Simulation summary

otherwise H-covered Si0.75Ge0.25(001)-2×1, strained to the lattice of Si (−1.0%), reaction Ge2H6(g) → GeH3* + GeH3* (dissociative adsorption; GeH3 goes to the Ge atom and GeH3 to the Si atom) at the two atoms of one dimer (bare Si and bare Ge), 2.36 nm² cell by rev-vdW-DF2//r2SCAN+rVV10 (remark: r2SCAN+rVV10 missed its lab check on barriers; one random arrangement of the alloy; other bonds change too; the product isn't quite the equation's) -> reverse barrier 1.18 eV
V_Si near SiO2/4H-SiC on the polar (0001) and (000-1) faces, 0.7 Å into the 4H-SiC from interface 1, the Si face, (0001), of 4H-SiC against SiO2, at a site bonded to 3 C + 1 O by TASK (remark: one site in one model; the defect moves or rebonds away from this site; includes a wider rearrangement of the stack; its rebonding leaves an atom further out short of a bond; not converged with the cell's size; a broken-symmetry spin state; the same calculation in HSE06 missed its lab check) -> spacing of the (q/q−1) and (q+1/q) charge transition levels, U_eff = ε(q/q−1) − ε(q+1/q), at q = -1 0.26 eV
an isolated pair of neutral Ar and Cr atoms, lowest electronic state found, spin-unrestricted by scalar-relativistic r2SCAN -> expectation value of the total spin-squared operator S² at r = 0.2 Å 0.00, expectation value of the total spin-squared operator S² at r = 0.25 Å 2.02, expectation value of the total spin-squared operator S² at r = 0.3 Å 2.01, expectation value of the total spin-squared operator S² at r = 0.35 Å 2.02, expectation value of the total spin-squared operator S² at r = 0.4 Å 0.00, expectation value of the total spin-squared operator S² at r = 0.45 Å 0.00
adsorbed Mo monomer on ML 1T-HfS2 by transition-state theory on r2SCAN+rVV10 (remark: this method missed its lab check on barriers; assumes that the spin changes freely along the path) -> adatom hop rate per path along the easy diffusion direction at 25 °C 1.7e-11 s⁻¹, adatom hop rate per path along the easy diffusion direction at 100 °C 9.5e-07 s⁻¹, adatom hop rate per path along the easy diffusion direction at 250 °C 0.24 s⁻¹, adatom hop rate per path along the easy diffusion direction at 400 °C 240 s⁻¹
amorphous In2O3, O atom (bonded to 4 In; 3.84 Å from the defect) at an O vacancy holding two H (charge 0; as two H on metals; the missing O was bonded to 4 In; nearest metals In at 2.0 Å, In at 2.2 Å, In at 2.3 Å, In at 2.6 Å and In at 3.7 Å) by DFT-r2SCAN (remark: such values missed their lab check; a learned potential made the glass) -> ¹⁷O NMR quadrupolar coupling parameter C_Q -2.40 MHz, ηQ 0.45
N dangling bond (backed by three Ga) with O in place of the N near the interface of Al2O3 on GaN(0001), 1.3 Å from the Al2O3/N-face GaN(000-1) interface (interface 2), on the GaN side by DFT-HSE06 (remark: one site in one model; not checked against measurements) -> passivation reaction energy (negative if exothermic) exchanging atoms with O2 molecules and N2 molecules (Fermi level at mid-gap of GaN) -4.19 eV
amorphous oxide of In and Zn in the atomic ratio 1:3, O atom (bonded to 1 In and 3 Zn; 2.97 Å from the defect) at an O vacancy holding one H (charge -1; as H on metal; the missing O was bonded to 1 In and 3 Zn; nearest metals In at 1.4 Å, Zn at 1.8 Å, Zn at 2.1 Å, Zn at 2.7 Å and Zn at 3.3 Å) by LAK on r2SCAN geometries (remark: such values missed their lab check; a learned potential made the glass; it may ionize in a larger cell; metals trap two of the electrons, and in HSE06 such forms are almost never as stable as charge +1) -> ¹⁷O NMR quadrupolar coupling parameter C_Q 2.62 MHz
a-InGaZnO4 with interstitial F, fluoride site at q = -1, bond lengths F–In 2.12 and 2.28 Å, F–Zn 2.23 Å, EF at the CBM, referenced to ½F2 by DFT-HSE06 (remark: a learned potential made the glass; not checked against measurements; one site in one model; includes a lasting rearrangement of the glass) -> energy required to form the defect in charge state -1 -3.26 eV
free-standing single layer of 1T-SnS2 with one adsorbed fluorine atom by r2SCAN+rVV10 (remark: the same atoms are lower as another defect; not checked against measurements) -> zero-charge defect formation energy, F2 gas reservoir -0.76 eV
the Σ3 (55-7)/(-1-13)[1-10] asymmetric tilt grain boundary in rock-salt MgO by DFT-PBEsol (remark: from thin grains and few k-points, so it can be tenths of an eV off; the two grains' band edges are offset, which narrows the gap) -> highest filled level measured from the bulk valence band maximum 0.29 eV, lowest unoccupied level relative to the bulk conduction band minimum -1.14 eV
gaseous RuF3Cl⁺, doublet, cation of: chlorotrifluororuthenium by ωB97X-D3(BJ) (remark: a ground state's spin is unsure) -> Ru Hirshfeld charge 1.07 e, lowest Hirshfeld partial charge on any F atom -0.09 e, highest net charge on an individual fluorine atom from Hirshfeld population analysis -0.07 e, Cl Hirshfeld charge 0.17 e, Hirshfeld spin population on the Ru atom 0.62, lowest Hirshfeld atomic spin density among the F atoms 0.04
W (110), bare, reaction BuNH2 → C4H10N* + H* (by N-H scission; BuNH2 = butylamine), 1.13 nm² supercell by optB88-vdW//r2SCAN+rVV10 (remark: not checked against measurements) -> ΔE, separated reactants → adsorbed products -2.35 eV
wurtzite GaN (P6_3mc, No. 186), oxygen–germanium complex (O_N–Ge_Ga), in the q = 0 charge state by DFT-r2SCAN -> N Bader charge averaged over 4 atoms located 3.2 Å from the center of the defect -1.61 e, N Bader charge averaged over 2 atoms located 3.5 Å from the center of the defect -1.61 e, N Bader charge averaged over 2 atoms located 3.7 Å from the center of the defect -1.60 e, Ga Bader charge averaged over 3 atoms located 4.2 Å from the center of the defect 1.62 e
hydrogenated amorphous SiCN with 39 atomic percent hydrogen (simulated as Si36N22C28H54), reaction Si-C + H2O → Si-OH + H-C of one molecule with one Si-C bond, at one 1.91 Å bond picked for a low transition state, with the attacked Si bonded to 1 N and 3 C, and the leaving C to 4 Si at angles of 99°, 102° and 108° to the bond, at the transition state by r2SCAN+rVV10 (remark: the glass is a bond-switching model; other bonds change too; the highest of 3 saddles) -> distance between the attacked Si and the leaving C 2.52 angstrom, distance between the attacked Si and the O of the molecule 1.75 angstrom, distance between the O of the molecule and the transferred H 0.97 angstrom, distance between the leaving-group carbon and the transferring hydrogen 2.55 angstrom
beta-Si3N4, magnesium–magnesium complex (Mg_Si–Mg_Si), charge -2, C1 symmetry, local vibrational mode: the highest of 2 found about its light atoms, mostly of atoms other than the defect's Mg by RPBE at r2SCAN's lattice (remark: the defect has a further local mode, which wasn't calculated; further local modes may be missing) -> harmonic vibrational wavenumber 1242 cm⁻¹
LaNi2Si (R-3m) by r2SCAN + spin-orbit coupling + Boltzmann transport (remark: the same calculation in r2SCAN missed its lab check) -> phonon-limited electron mean free path at 295 K along the a axis, calculated as ρλ divided by the phonon-limited resistivity 7.54 nm, λc at 295 K, electron mean free path from (ρλ)_c/ρph,c 5.52 nm, current-weighted electron MFP along a at 295 K 8.37 nm, current-weighted electron MFP along c at 295 K 6.36 nm
pristine TiN(100), reaction Mo(cht)(CO)3 → C10H7MoO3* + H* (by C-H scission, on the surface's metal atoms; Mo(cht)(CO)3 = tricarbonyl(cycloheptatriene)molybdenum) at a full inhibitor layer of butanethiol (bound by BuSH → C4H9S* + ½ H2; 5.6 per nm²), less one molecule per cell,, 10 Pa gas pressure, 1.78 nm² cell by transition-state theory on optB88-vdW//r2SCAN+rVV10 (remark: not checked against measurements; from a constrained structure, not a true saddle; the final products' energy is unknown; the inhibitors move aside, over an unknown barrier; the reference layer relaxed to a lower form; with estimated vibrations) -> log10 of net reaction events per site per second at 150 °C, disregarding competing reactions -35.2, log10 of net reaction events per site per second at 250 °C, disregarding competing reactions -29.1, log10 of net reaction events per site per second at 350 °C, disregarding competing reactions -25.0
a-SiO2 functionalized with OH at 4.1 groups/nm², C atom (in a molecule with no bond to the surface; bonded to 2 H, C and S) of intact adsorbed BuSH, θ = 0.69 nm⁻² by PBEsol ΔSCF on r2SCAN+rVV10 geometries (remark: its lab check passed, but had no case like this; one small patch, and a learned potential made the glass; the surface is metastable, as it has a lower form) -> C 1s core-level binding energy (CLBE, from the surface's pre-adsorption vacuum level, aligned to one measured peak) 291.29 eV
layered hexagonal polymorph of GaN (kept unbuckled) containing 8.33% magnesium in its cation sublattice and 8.33% oxygen in its anion sublattice, fully relaxed Ga44Mg4N44O4 supercell, one special quasi-random structure by DFT-PBEsol (remark: not checked against measurements) -> unit-cell edge length a 3.328 angstrom, lattice constant c 4.664 angstrom
layered hexagonal AlN (constrained planar) with 8.33% of the cations replaced by In in complete columns along the c axis, fully relaxed Al44In4N48 supercell by r2SCAN+rVV10 -> volume per cation site 20.26 Å3, c/a 1.278
O-vacancy defect with NH added, near the a-SiO2/a-InGaZnO4 heterointerface, 5.6 Å from interface 1 on the amorphous SiO2 side by DFT-HSE06 (remark: one site in one model) -> spin-only total magnetic moment of the supercell, charge state 0 0.00 Bohr magnetons
the second intermediate in the aqueous cleavage of the Si-O bond of Si(OH)3-OGe(OH)3 (a cluster model of SiGe's oxide) by water (helped by H3PO4), 3 further explicit waters, etchant at 1 mol/L, associative path; at this point: adduct by ωB97M-V/SMD//B3LYP-D4 -> Wiberg bond order (WBO) of the silicon–oxygen bond to the leaving group 0.48, IAO atomic charge at the Si centre 1.87 e, IAO charge on the leaving O -0.93 e
gaseous Zn(nBu), name: butylzinc by CCSD(T)//ωB97X-D3(BJ) (remark: not checked against measurements) -> vertical ionization energy 6.92 eV, adiabatic ionisation energy 6.71 eV, VEA 0.76 eV, adiabatic electron affinity 0.84 eV, vertical photodetachment energy of the anion 0.93 eV
orthorhombic Hf0.5Zr0.5O2(100) on amorphous SiO2, O atom (bonded to 2 Si at 1.62 Å with an angle of 160°; 4.9 Å from the defect's centre; 5.3 Å into the amorphous SiO2 from the interface) at an O vacancy (charge 0; 3.3 Å into the amorphous SiO2 from the interface) in a stack by PBEsol ΔSCF on HSE06 geometries (remark: atoms' shifts narrowly missed their lab check; one small model of the interface; the alloy is an ordered stand-in) -> ΔEB(O 1s) relative to the same atom in the defect-free system -0.02 eV, O 1s chemical shift due to initial-state effects, relative to the same atom in the defect-free system 0.02 eV, screening part of the defect-induced O 1s core-level shift (same atom, with vs. without the defect) -0.04 eV